DFT results

Task: estimate the DD-PBE0 on HSE06 geometries result for a pair made of a Ge-on-Zr substitution and an O interstitial in monoclinic ZrO₂ [P2₁/c, monoclinic] (charge +1, spin 1/2, about C1 symmetry, nucleus: O with 1 Ge at 1.86 Å and 2 Zr at 2.08 to 2.19 Å, 3.33 Å from the atom with the most spin).
Answer: isotropic part of the ¹⁷O hyperfine tensor -9.34 MHz, uniaxial hyperfine constant b of the oxygen-17 nucleus (A∥ = a + 2b) -7.52 MHz, ¹⁷O nuclear quadrupole coupling e²Qq/h -4.08 MHz and Voronoi spin population of the atom 0.042 electrons

Task: estimate the DD-PBE0 on HSE06 geometries result for a pair made of a Ga-on-Hf substitution and a Ga-on-Hf substitution in ZrHfO₄ [Pc, monoclinic] (polar orthorhombic phase, Hf and Zr in alternate (001) planes, charge -1, spin 1/2, about C1 symmetry, nucleus: O with 1 Hf at 2.04 Å, 1 Ga at 2.16 Å, 1 Zr at 2.16 Å and 1 O at 2.27 Å, 2.27 Å from the atom with the most spin) (remark: this charge is never the stable one).
Answer: isotropic part of the ¹⁷O hyperfine tensor -62.7 MHz, uniaxial hyperfine constant b of the oxygen-17 nucleus (A∥ = a + 2b) -44.2 MHz, ¹⁷O nuclear quadrupole coupling e²Qq/h -3.56 MHz and Voronoi spin population of the atom 0.268 electrons

Task: estimate the DD-PBE0 on HSE06 geometries result for a Bi-on-Si substitution in alpha-quartz SiO₂ (charge 0, spin 1/2, about C1 symmetry, nucleus: O with 1 Si at 1.61 Å and 1 Bi at 2.02 Å, 3.38 Å from the atom with the most spin).
Answer: isotropic part of the ¹⁷O hyperfine tensor -56.5 MHz, uniaxial hyperfine constant b of the oxygen-17 nucleus (A∥ = a + 2b) -18.6 MHz, ¹⁷O nuclear quadrupole coupling e²Qq/h -6.01 MHz and Voronoi spin population of the atom 0.098 electrons

Q: What does r2SCAN on HSE06 geometries give for a pair made of an As-on-Ge substitution and a N-on-O substitution in rutile GeO₂ (charge +1, spin 1/2, about Cs symmetry, nucleus: O with 1 As at 1.86 Å and 2 Ge at 1.93 Å, 2.63 Å from the atom with the most spin, mean of 2 alike) (remark: in a test radical the isotropic part was over 25% off the all-electron value)?
A: The isotropic part of the ¹⁷O hyperfine tensor is -7.49 MHz and the uniaxial hyperfine constant b of the oxygen-17 nucleus (A∥ = a + 2b) is -5.19 MHz.

Task: estimate the PBEsol on HSE06 geometries result for a pair made of a Hf-on-Al substitution and a La-on-Al substitution in α-Al₂O₃ (charge +2, spin 1/2, about C1 symmetry, nucleus: O with 4 Al at 1.85 to 1.97 Å, 2.58 Å from the atom with the most spin).
Answer: isotropic part of the ¹⁷O hyperfine tensor -2.27 MHz, uniaxial hyperfine constant b of the oxygen-17 nucleus (A∥ = a + 2b) -6.60 MHz, ¹⁷O nuclear quadrupole coupling e²Qq/h 1.86 MHz and Voronoi spin population of the atom 0.039 electrons

Q: What does PBEsol on HSE06 geometries give for a pair made of an In-on-Hf substitution and a Nb-on-Hf substitution in monoclinic HfO₂ [P2₁/c, monoclinic] (charge +1, spin 1/2, about C1 symmetry, nucleus: O with 3 Hf at 2.04 to 2.15 Å, 2.73 Å from the atom with the most spin)?
A: The isotropic part of the ¹⁷O hyperfine tensor is -5.50 MHz, the uniaxial hyperfine constant b of the oxygen-17 nucleus (A∥ = a + 2b) is -13.7 MHz, the ¹⁷O nuclear quadrupole coupling e²Qq/h is -1.47 MHz and the Voronoi spin population of the atom is 0.087 electrons.

Q: What does r2SCAN on HSE06 geometries give for S on O's site next to S on O's site in β-Ga2O3 [C2/m] (charge +1, spin 1/2, on the O site with 3 Ga at a mean 1.91 Å and the O site with 3 Ga at a mean 1.91 Å, about Ci symmetry, nucleus: O with 4 Ga at 1.87 to 2.12 Å, 2.88 Å from the atom with the most spin, mean of 2 alike) (remark: this charge is never the stable one; in a test radical the isotropic part was over 25% off the all-electron value)?
A: The isotropic part of the ¹⁷O hyperfine tensor is -10.6 MHz and the uniaxial hyperfine constant b of the oxygen-17 nucleus (A∥ = a + 2b) is -2.82 MHz.

Task: estimate the r2SCAN on HSE06 geometries result for B on Si's site next to a vacancy of O in HfSiO4 [I41/amd] (charge +2, spin 1/2, about Cs symmetry, nucleus: O with 1 Si at 1.63 Å and 2 Hf at 2.09 to 2.40 Å, 2.57 Å from the atom with the most spin, mean of 2 alike) (remark: in a test radical the isotropic part was over 25% off the all-electron value).
Answer: isotropic part of the ¹⁷O hyperfine tensor -15.2 MHz and uniaxial hyperfine constant b of the oxygen-17 nucleus (A∥ = a + 2b) -13.8 MHz

Task: estimate the HSE result for a pair made of a N-on-O substitution and an Y-on-La substitution in hexagonal La₂O₃ (charge 0, spin 1/2, on the O site with 6 La at a mean 2.73 Å, about Cs symmetry, nucleus: O with 4 La at 2.37 to 2.45 Å, 3.16 Å from the atom with the most spin).
Answer: isotropic part of the ¹⁷O hyperfine tensor -1.33 MHz, uniaxial hyperfine constant b of the oxygen-17 nucleus (A∥ = a + 2b) -1.60 MHz, ¹⁷O nuclear quadrupole coupling e²Qq/h -0.53 MHz, EFG asymmetry parameter η 0.42, Voronoi spin population of the atom 0.010 electrons and spin-up minus spin-down p occupation in the atom's PAW sphere 0.006 electrons

Task: estimate the HSE result for an Os-on-Ti substitution in rutile TiO₂ (charge 0, spin 1, about D2h symmetry, nucleus: O with 3 Ti at 1.90 to 1.99 Å, 5.39 Å from the atom with the most spin, mean of 4 alike).
Answer: isotropic part of the ¹⁷O hyperfine tensor -0.32 MHz, uniaxial hyperfine constant b of the oxygen-17 nucleus (A∥ = a + 2b) -0.23 MHz, Voronoi spin population of the atom 0.003 electrons and spin-up minus spin-down p occupation in the atom's PAW sphere 0.002 electrons